ordered ScGa<sub>0.5</sub>Al<sub>0.5</sub>O<sub>3</sub> (space group Cm), Cl<sub>O</sub> center (next to 1 Al, 1 Ga and 2 Sc), 1 in every 24 substituted / r2SCAN / net spin moment of the cell: 1 μB / largest spin moment on one atom: 0.203 μB
ordered GaSe<sub>0.75</sub>S<sub>0.25</sub> (space group P3m1), Ga<sub>Se</sub>[0] center (site 1 of 3), simulation box of 32 atoms / LDA (remark: doubtful: the moment doesn't fit the electron count, so bands are partly filled on this k-mesh) / net spin moment of the cell: 0.556 μB / largest spin moment on one atom: 0.176 μB
ordered BiSbS<sub>1.5</sub>Te<sub>1.5</sub> (space group Cm), V<sub>Sb</sub>[0] center (3-fold site), simulation box of 30 atoms / revPBE+D3 (remark: doubtful: the moment doesn't fit the electron count, so bands are partly filled on this k-mesh) / net spin moment of the cell: 0.575 μB / largest spin moment on one atom: 0.147 μB
Rb<sub>3</sub>NbO<sub>8</sub> (space group I-42m), F<sub>O</sub> center (site 1 of 2), 1 in every 16 substituted / vdW-DF2 / net spin moment of the cell: 1 μB / largest spin moment on one atom: 0.334 μB
TeI (tellurium(I) iodide), Se<sub>I</sub> center (2-fold site) in a sheet, 1 in every 16 substituted / PBE+D3(BJ) (remark: doubtful) / net spin moment of the cell: 0.498 μB / largest spin moment on one atom: 0.050 μB
In<sub>2</sub>AlPAs<sub>2</sub> (space group Cm), Al<sub>P</sub>[0] center, simulation box of 36 atoms / PBE (remark: doubtful) / net spin moment of the cell: 0.245 μB / largest spin moment on one atom: 0.017 μB
ordered AgGa<sub>0.5</sub>Al<sub>0.5</sub>Se<sub>2</sub> (space group I-4), Cd<sub>Ga</sub> center, 1 in every 4 substituted / LDA (remark: doubtful) / net spin moment of the cell: 0.380 μB / largest spin moment on one atom: 0.033 μB
Sc<sub>2</sub>Se<sub>2</sub>Te (space group R3m), V<sub>Se</sub>[0] center (3-fold site), biaxially strained by -1% in the (0001) plane, cell of 35 atoms / PBEsol0 (remark: doubtful) / net spin moment of the cell: 0.000 μB
ordered W<sub>0.5</sub>Mo<sub>0.5</sub>S<sub>2</sub> (space group P-6m2), V<sub>Mo</sub>[0] center, simulation box of 24 atoms / r2SCAN (remark: doubtful: the moment doesn't fit the electron count, so bands are partly filled on this k-mesh) / net spin moment of the cell: 2.688 μB / largest spin moment on one atom: 0.223 μB
MnMoO<sub>4</sub> (manganese(II) molybdate) (space group P2/c), Li<sub>i</sub>[0] center, simulation box of 24 atoms / PBE (remark: not the ground state) / net spin moment of the cell: 10.97 μB / largest spin moment on one atom: 2.717 μB
ZnAl<sub>6</sub>SnN<sub>8</sub> (space group Pm), V<sub>N</sub>[0] center (site 2 of 6), simulation box of 32 atoms / LDA (remark: doubtful) / net spin moment of the cell: 0.340 μB / largest spin moment on one atom: 0.077 μB
Ge<sub>3</sub>N<sub>4</sub> (trigermanium tetranitride) (space group I-43d), Bi<sub>Ge</sub> center, 1 in every 12 substituted / PBE (remark: doubtful: the moment doesn't fit the electron count, so bands are partly filled on this k-mesh) / net spin moment of the cell: 0.777 μB / largest spin moment on one atom: 0.110 μB